DFT results

DD-r2SCANH with spin-orbit coupling predicts that Ga2S3 (I-4) has a calculated Eg of 3.94 eV. As measured, Ga2S3 (Cc) has a band gap of 3.2 eV.
DFT-r2SCAN predicts that Ba24LaO25 (C2) has a calculated Eg of 0.64 eV.
DFT-r2SCAN gives TlIn₃Ga₄N₈ (thallium indium gallium nitride) (P-4, No. 81) a calculated Eg of 0.48 eV.
DFT-HSE06 gives silicon monoselenide (Cmcm, No. 63) a calculated Eg of 0.52 eV.
DFT-HSE06 predicts that Ru₁₁TcO₄₇Br (P1, No. 1) has a calculated Eg of 2.90 eV.
DFT-HSE06 predicts that rhombohedral germanium selenide has a calculated Eg of 0.62 eV. Measurements on GeSe (orthorhombic) find a band gap of 1.2 eV (approximate value).
DFT-HSE06 gives Nd2SiO5 (C2/c) (remark: 4f levels left out) a calculated Eg of 6.27 eV.
DFT-HSE06 gives ScInO3 (R3c) a calculated Eg of 4.49 eV.
DFT-HSE06 gives Ac2Te3O12 (C2/c) a calculated Eg of 4.19 eV.
DFT-HSE06 predicts that Ba₇GdAlZrTi₆O₂₄ (R3m, No. 160) has a calculated Eg of 3.96 eV.
DD-r2SCANH with spin-orbit coupling gives InS (C2/m) a calculated Eg of 1.80 eV. As measured, InS (orthorhombic, Pnnm) has a band gap of 1.9 eV.
DFT-r2SCAN gives Fe9Zn (R-3m) a calculated Eg of 0.00 eV.
r2SCAN+rVV10 gives CdZn₂Sn₃N₆ (cadmium zinc tin nitride) (I-4, No. 82) a calculated Eg of 0.21 eV.
DFT-HSE06 predicts that BaSc₂Te₄ (barium scandium telluride) (P2/m, No. 10) has a calculated Eg of 0.94 eV.
DFT-r2SCAN gives Ni3Sb (P-4m2) a calculated Eg of 0.00 eV.
DFT-HSE06 predicts that Ca₃LaGdTh₃Br₂₄ (Pm, No. 6) has a calculated Eg of 3.13 eV.
DFT-r2SCAN predicts that NaSr3AlSb2Se2 (P2/m) has a calculated Eg of 0.93 eV.
r2SCANh predicts that Mg₇Cd₈SnSi₁₆P₃₂ (P-4, No. 81) has a calculated Eg of 0.42 eV.
DFT-HSE06 predicts that LiCaMgInTe₄ (I-4, No. 82) has a calculated Eg of 2.70 eV.
DFT-HSE06 predicts that ordered ThTe₁.₅Se₁.₅ (Pm, No. 6) has a calculated Eg of 1.08 eV.
HSE06+D3 predicts that CuCd2GaTe4 (I-42m) has a calculated Eg of 1.51 eV.
r2SCAN+rVV10 predicts that LiCd₂AlS₄ (lithium cadmium aluminum sulfide) (P2₁, No. 4) has a calculated Eg of 2.36 eV.
DFT-HSE06 gives Rb₈AuMo₈Sb₇O₄₈ (C2, No. 5) a calculated Eg of 2.88 eV.
DFT-HSE06 predicts that Sc₂Ge₃Br₆Cl₆ (P-31m, No. 162) has a calculated Eg of 2.93 eV.